DFT results

According to one-shot HSE06 on r2SCAN+rVV10 orbitals and geometries, a freestanding GaN thin film with (11-20) orientation and 10 cation layers derived from the wurtzite structure (P63mc) (after adsorption of 3 HF per 29 Å² on each of the two surfaces) (remark: not checked against measurements; some molecules are loosely bound and turn easily; sensitive to the arrangement of H; the k-mesh can miss a band edge) has an EA (bulk band edge, higher-vacuum-level surface) of 5.15 eV and an electron affinity χ of the lower-E_vac face, referenced to the bulk conduction band minimum of 3.89 eV.
At the HSE06 on r2SCAN geometries level, an H atom (neighbours In at 1.89 Å (which has 4 O), In at 1.98 Å (5 O); nearest O at 2.57 and 2.62 Å) at interstitial H (charge -1; as H on metal; nearest metals In at 1.9 Å, In at 2.0 Å, Ga at 3.2 Å, Ga at 3.3 Å and Ga at 3.4 Å) in amorphous InGaZnO4 (remark: such values missed their lab check, which had only other elements; a learned potential made the glass; usually not the lowest form at this charge; includes a lasting rearrangement of the glass) shows a nuclear quadrupole coupling constant C_Q of ²H of 0.062 MHz and an asymmetry η_Q of the quadrupole coupling tensor of 0.16.
According to r2SCAN+rVV10//rev-vdW-DF2, *CH2OH → *CHOH + *H on NbSi2(10-12) (Si-terminated) (remark: not checked against measurements; the surface itself rearranges) has a reaction energy at infinite separation of the adsorbed species of 0.33 eV.
According to ωB97X-D3(BJ), gaseous Co(OMe)2⁺ (quintet, cation of: dimethoxocobalt) has a Co(center)–O(ligand) distance of 1.679 Å and a θ_O-Co-O of 169 deg.
According to PBEsol on HSE06 geometries, La replacing Hf (LaHf) in HZO (space group Pc) (polar orthorhombic phase, Hf and Zr in alternate (001) planes, charge +2, spin 3/2, about C1 symmetry, nucleus: Zr with 7 O at 2.03 to 2.28 Å, 7.65 Å from the atom with the most spin) (remark: a lower, rearranged state exists; the defect's images may have set the spin's place) has a C_Q(⁹¹Zr) of 22.5 MHz and a spin density integrated over the atom's Voronoi cell of 0.008 electrons.
At the r2SCAN+rVV10 level, adsorbed WF6 on clean GaAs(110) (non-dissociative adsorption, θ = 0.74 nm⁻²) shows a Q_Bader(adsorbate), net of -0.54 e and an adsorption-induced vacuum level shift of 0.45 eV.
According to HSE06-D3//r2SCAN+rVV10, SiCl4 on the AlN(0001) surface with three F atoms per four top-layer Al (non-dissociative adsorption, θ = 1.00 nm⁻²) (remark: not checked against measurements; the slab has an unscreened polarization field; at best metastable, as a reacted form is lower in r2SCAN+rVV10; a bond of the surface opens) has an adsorption energy, defined as E(adsorbate/surface) − E(surface) − E(free adsorbate) of -1.69 eV.
At the harmonic transition-state theory on optB88-vdW//rev-vdW-DF2 level, *CH3CH2CH → *CH3CH2C + *H on Al3Ta(110) (Al-terminated) (remark: the same calculation in rev-vdW-DF2 missed its lab check on barriers) shows a log10(k_1/s⁻¹), forward step, T = 200 °C of 4.6, a log10(k_1/s⁻¹), forward step, T = 300 °C of 6.1, a log10(k_1/s⁻¹), forward step, T = 400 °C of 7.2 and a log₁₀(k_−1/s⁻¹), reverse step, per site with θ = 1 for each reacting adsorbate, T = 300 °C of 10.0.
According to RPBE//rev-vdW-DF2, the reaction C2H5* + O* → CH3CH* + OH* on the Rh(211) surface (remark: not checked against measurements) has a reaction energy at infinite separation of the adsorbed species of -0.30 eV.
At the rev-vdW-DF2 level, the reaction CH3NCH2* → CH3NCH* + H* on Al/Co-terminated CoAl(110) (remark: this method missed its lab check) shows an activation barrier relative to the adsorbed reactant of 0.05 eV and a saddle-point energy with respect to the gaseous reactant of -1.96 eV.
According to DFT (LDA), wurtzite ZnO ((0001) film at 0% biaxial strain) (remark: not checked against measurements) has an open-circuit LA velocity along c, v_L^D of 6.58 km/s.
At the transition-state theory on rev-vdW-DF2//r2SCAN+rVV10 level, the reaction O-[C3H9Si]* + TiBr4 → O-TiBr3* + [C3H9Si]Br at a full inhibitor layer of (dimethylamino)trimethylsilane (bound by SiMe3(NMe2) + H* → SiC3H9* + C2H7N; 0.7 per nm²) on methylated a-SiO2 (SiOCH model) with 2.8 Si-CH3 and 1.4 OH per nm² (surface cell area 1.45 nm², p = 10 Pa) (remark: not checked against measurements; one patch of a glass that a learned potential made; the slab may have a lower form; with estimated vibrations) shows a log10(r_net / s⁻¹) per site at 250 °C, competing reactions neglected of -14.2, a log10(r_net / s⁻¹) per site at 400 °C, competing reactions neglected of -11.1 and a log10(r_net / s⁻¹) per site at 550 °C, competing reactions neglected of -9.0.
At the B2GP-PLYP-D3(BJ)//ωB97X-D3(BJ) level, the gas-phase ion-pair formation e⁻ + Zn(CH2SiMe3)Cl → ZnCl⁻ + CH2SiMe3⁺ (rearranged) + e⁻ (remark: not checked against measurements) shows a thermodynamic threshold (T = 0 K) of 7.58 eV.
At the r2SCAN+rVV10 level, an m-HfO2 (100) slab in vacuum (P21/c, 6 cation layers) (after adsorption of 2 HF per 27 Å² on each of the two surfaces) (remark: not checked against measurements) shows a surface stress along the 5.18 Å cell edge (tensile positive) of -0.53 N/m, a surface stress σ_s perpendicular to the 5.18 Å cell vector (negative if compressive) of 0.96 N/m and an unsigned shear surface stress along the cell's 5.18 Å side of 0.00 N/m.
At the CCSD(T)//PBE0-D3(BJ) level, the gas-phase reaction SnH3(SiH3) → SnH3 + SiH3 shows a bond strength as the dissociation enthalpy at T = 298 K of 277.7 kJ/mol.
According to DFT-r2SCAN, interstitial Cl in amorphous Ga-Zn-O with an Ga/Zn atomic ratio of 1/2 (charge -1, as a chloride ion, with Cl bonded to Ga at 2.44 Å, Zn at 2.77 Å) (remark: a learned potential made the glass) has a highest defect-mode frequency in the harmonic, fixed-host approximation of 222 cm⁻¹ and a Bader effective charge of that Cl of -0.71 e.